Simulation summary

When electrons in the conduction band of Zn2GaAsO6 in C2/c, no. 15 is calculated with HSE06+SOC, the Seebeck coefficient at 900 K (doping 1e+18 per cm³) is -475 μV/K, the Seebeck coefficient at 900 K (doping 1e+19 per cm³) is -280 μV/K and the Seebeck coefficient at 900 K (doping 1e+20 per cm³) is -112 μV/K.
We ran r2SCAN+U on CaFe2Sb2(PO4)6 in R-3, no. 148 and found that its net moment is 0.00 μB per atom.
When MgHg2Se3 in Imm2, no. 44 is calculated with r2SCAN+SOC (remark: The undoped crystal's own electrons and holes change the coefficient by 10 μV/K or more up to 10¹⁸ per cm³ at 600 K and up to 10¹⁹ at 900 K, and the second set's often at heavier doping and lower temperature too. Those values, of which some even have their sign reversed, hang on the gap, and on giving electrons and holes the same relaxation time. r2SCAN usually makes a gap too narrow. HSE06 gives these bands a gap of 0.88 eV), the undoped conductivity over relaxation time (a, 300 K) is 0.00021 ×10¹⁸ per Ω m s, the undoped conductivity over relaxation time (a, 600 K) is 0.052 ×10¹⁸ per Ω m s, the undoped conductivity over relaxation time (a, 900 K) is 0.40 ×10¹⁸ per Ω m s, the undoped conductivity over relaxation time (b, 300 K) is 0.00015 ×10¹⁸ per Ω m s, the undoped conductivity over relaxation time (b, 600 K) is 0.040 ×10¹⁸ per Ω m s and the undoped conductivity over relaxation time (b, 900 K) is 0.31 ×10¹⁸ per Ω m s.
When Li3NbO4 in P2/c, no. 13 (at T = 300 K) is calculated with r2SCAN, the median free path (heat carriers) is 19 nm, the median speed (heat carriers) is 4.3 km/s and the median lifetime (heat carriers) is 3.9 ps.
We ran HSE06 on AlVF5 in Immm and found that its electronic permittivity is 2.07, its refractive index is 1.44, its birefringence is 0.003, its reflectance below the gap is 0.033 and its electronic polarisability is 5.26 Å³ per formula unit.
When CaCu5-type NdPt5 is calculated with r2SCAN, the mean on site force constant (Nd) is 65 N/m and the mean on site force constant (Pt) is 196 N/m.
We ran HSE06+SOC on NaCl-type BaTe and found that its undoped Seebeck coefficient (900 K) is -308 μV/K.
When Ti4CN3 in Pm-3m is calculated with r2SCAN, the resistivity at 300 K is 17.0 μΩ cm.
We ran r2SCAN on GdYScSbO7 in Imma and found that its mean on site force constant (Gd) is 178 N/m, its mean on site force constant (Y) is 192 N/m, its mean on site force constant (Sc) is 250 N/m, its mean on site force constant (Sb) is 623 N/m and its mean on site force constant (O) is 207 N/m.
When hole transport in Na2ZnSi2O6 in Fdd2, no. 43 is calculated with r2SCAN+SOC (remark: The holes are so heavy that they may hop rather than move in bands, which the calculation assumes), the Seebeck coefficient at 900 K (doping 1e+18 per cm³) is 882 μV/K, the Seebeck coefficient at 900 K (doping 1e+19 per cm³) is 684 μV/K, the Seebeck coefficient at 900 K (doping 1e+20 per cm³) is 486 μV/K and the Seebeck coefficient at 900 K (doping 1e+21 per cm³) is 287 μV/K.
When AgAsO3 in C2/m, no. 12 is calculated with r2SCAN+SOC (remark: The undoped crystal's own electrons and holes change the coefficient by 10 μV/K or more up to 10¹⁹ per cm³ at 900 K, and the second set's often at heavier doping and lower temperature too. Those values, of which some even have their sign reversed, hang on the gap, and on giving electrons and holes the same relaxation time. r2SCAN usually makes a gap too narrow. HSE06 gives these bands a gap of 1.97 eV), the undoped conductivity over relaxation time (best conducting, 600 K) is 0.0028 ×10¹⁸ per Ω m s, the undoped conductivity over relaxation time (best conducting, 900 K) is 0.072 ×10¹⁸ per Ω m s, the undoped conductivity over relaxation time (second, 600 K) is 0.0021 ×10¹⁸ per Ω m s, the undoped conductivity over relaxation time (second, 900 K) is 0.056 ×10¹⁸ per Ω m s, the undoped conductivity over relaxation time (third, 600 K) is 0.0020 ×10¹⁸ per Ω m s and the undoped conductivity over relaxation time (third, 900 K) is 0.055 ×10¹⁸ per Ω m s.
We ran r2SCAN on Cu2GaBSe4 in I-4, no. 82 (remark: signs depend on the cell's orientation) and found that its second-harmonic coefficient (d31) is -44.0 pm/V and its second-harmonic coefficient (d14) is -28.2 pm/V.